Compound, Functional, As height above the topmost atoms of the clean surface [Å], Distance of As from the ideal lattice position [Å], r(As–nearest Ti) [Å], r(As–nearest Si) [Å], Bader effective charge of As [e], Largest atomic displacement in the host lattice [Å]
one arsenic atom incorporated on the titanium sublattice of Ti5Si3 at 3.8 Å below the Si/Ti-terminated (0001) face, rev-vdW-DF2, -3.81, 0.05, 2.47, 2.67, -0.63, 0.14